Compound & Space group & Case & Theory & Result \\
\hline
MgCN2 & R-3m & - & AMSET without the carriers' screening of phonons (r2SCAN's bands fitted to HSE06's, with spin-orbit coupling) & share of polar phonons in the pure crystal's scattering of holes at 600 K 97 %; ratio of the best axis's peak power factor with holes at 600 K by AMSET to the worst axis's at that doping 1.2; peak power factor with holes at 600 K by AMSET along the best axis 5.2 μW/(cm K²); conductivity with 10¹⁹ holes per cm³ at 600 K by AMSET 3 S/cm; mobility with 10¹⁹ holes per cm³ at 600 K by AMSET 2 cm²/(V s) \\
MgBeSn$_2$P$_4$ & I$\bar{4}$ & - & AMSET without the carriers' screening of phonons (r2SCAN's bands fitted to HSE06's, with spin-orbit coupling) & share of polar phonons in the pure crystal's scattering of holes at 600 K 89 %; ratio of the best axis's peak power factor with holes at 600 K by AMSET to the worst axis's at that doping 1.0; peak power factor with holes at 600 K by AMSET along the best axis 38.3 μW/(cm K²); conductivity with 10¹⁹ holes per cm³ at 600 K by AMSET 58 S/cm; mobility with 10¹⁹ holes per cm³ at 600 K by AMSET 36 cm²/(V s) \\
NbCoSn half-Heusler & - & - & AMSET without the carriers' screening of phonons (r2SCAN's bands fitted to HSE06's, with spin-orbit coupling) & share of polar phonons in the pure crystal's scattering of holes at 600 K 85 %; ratio of the best axis's peak power factor with holes at 600 K by AMSET to the worst axis's at that doping 1.0; peak power factor with holes at 600 K by AMSET along the best axis 128.5 μW/(cm K²); conductivity with 10¹⁹ holes per cm³ at 600 K by AMSET 35 S/cm; mobility with 10¹⁹ holes per cm³ at 600 K by AMSET 22 cm²/(V s) \\
RhTe$_6$I$_3$ & R$\bar{3}$c & - & AMSET without the carriers' screening of phonons (r2SCAN's bands fitted to HSE06's, with spin-orbit coupling) & share of polar phonons in the pure crystal's scattering of holes at 600 K 82 %; ratio of the best axis's peak power factor with holes at 600 K by AMSET to the worst axis's at that doping 3.4; peak power factor with holes at 600 K by AMSET along the best axis 25.0 μW/(cm K²); conductivity with 10¹⁹ holes per cm³ at 600 K by AMSET 18 S/cm; mobility with 10¹⁹ holes per cm³ at 600 K by AMSET 11 cm²/(V s) \\
AgGaGeS$_4$ & I$\bar{4}$ & - & AMSET without the carriers' screening of phonons (r2SCAN's bands fitted to HSE06's, with spin-orbit coupling) & share of polar phonons in the pure crystal's scattering of holes at 600 K 91 %; ratio of the best axis's peak power factor with holes at 600 K by AMSET to the worst axis's at that doping 1.3; peak power factor with holes at 600 K by AMSET along the best axis 7.2 μW/(cm K²); conductivity with 10¹⁹ holes per cm³ at 600 K by AMSET 2 S/cm; mobility with 10¹⁹ holes per cm³ at 600 K by AMSET 1 cm²/(V s) \\
galenobismutite (PbBi$_2$S$_4$) & - & - & AMSET without the carriers' screening of phonons (r2SCAN's bands fitted to HSE06's, with spin-orbit coupling) & share of polar phonons in the pure crystal's scattering of holes at 600 K 98 %; ratio of the best axis's peak power factor with holes at 600 K by AMSET to the worst axis's at that doping 1.7; peak power factor with holes at 600 K by AMSET along the best axis 6.0 μW/(cm K²); conductivity with 10¹⁹ holes per cm³ at 600 K by AMSET 18 S/cm; mobility with 10¹⁹ holes per cm³ at 600 K by AMSET 11 cm²/(V s) \\
Ga4SiSb2Se & I-42m & - & AMSET without the carriers' screening of phonons (r2SCAN's bands fitted to HSE06's, with spin-orbit coupling) & share of polar phonons in the pure crystal's scattering of holes at 600 K 86 %; ratio of the best axis's peak power factor with holes at 600 K by AMSET to the worst axis's at that doping 1.1; peak power factor with holes at 600 K by AMSET along the best axis 33.1 μW/(cm K²); conductivity with 10¹⁹ holes per cm³ at 600 K by AMSET 146 S/cm; mobility with 10¹⁹ holes per cm³ at 600 K by AMSET 91 cm²/(V s) \\
BaSr3Bi2O & I4mm & - & AMSET without the carriers' screening of phonons (r2SCAN's bands fitted to HSE06's, with spin-orbit coupling) & share of polar phonons in the pure crystal's scattering of holes at 600 K 96 %; ratio of the best axis's peak power factor with holes at 600 K by AMSET to the worst axis's at that doping 27.1; peak power factor with holes at 600 K by AMSET along the best axis 7.4 μW/(cm K²); conductivity with 10¹⁹ holes per cm³ at 600 K by AMSET 62 S/cm; mobility with 10¹⁹ holes per cm³ at 600 K by AMSET 39 cm²/(V s) \\
Ba$_4$Au$_2$O$_7$ & P2$_1$/c & - & AMSET without the carriers' screening of phonons (r2SCAN's bands fitted to HSE06's, with spin-orbit coupling) & share of polar phonons in the pure crystal's scattering of holes at 600 K 100 %; ratio of the best axis's peak power factor with holes at 600 K by AMSET to the worst axis's at that doping 20.0; peak power factor with holes at 600 K by AMSET along the best axis 1.7 μW/(cm K²); conductivity with 10¹⁹ holes per cm³ at 600 K by AMSET 0.00 S/cm; mobility with 10¹⁹ holes per cm³ at 600 K by AMSET 0.0 cm²/(V s) \\
CuPt-ordered Ga$_{0.5}$Al$_{0.5}$As & - & - & AMSET without the carriers' screening of phonons (r2SCAN's bands fitted to HSE06's, with spin-orbit coupling) & share of polar phonons in the pure crystal's scattering of holes at 600 K 88 %; ratio of the best axis's peak power factor with holes at 600 K by AMSET to the worst axis's at that doping 1.1; peak power factor with holes at 600 K by AMSET along the best axis 31.9 μW/(cm K²); conductivity with 10¹⁹ holes per cm³ at 600 K by AMSET 90 S/cm; mobility with 10¹⁹ holes per cm³ at 600 K by AMSET 56 cm²/(V s) \\
InGeSe & R$\bar{3}$m & temperature: 600, bands: hse06, carriers: holes, doping: 19 & AMSET without the carriers' screening of phonons (r2SCAN's bands fitted to HSE06's, with spin-orbit coupling) & share of polar phonons in the pure crystal's scattering of holes at 600 K 82 %; rate at which polar phonons scatter holes in the pure crystal at 600 K 64.1 per ps; conductivity with 10¹⁹ holes per cm³ at 600 K by AMSET 77 S/cm; Seebeck coefficient with 10¹⁹ holes per cm³ at 600 K by AMSET 312 μV/K \\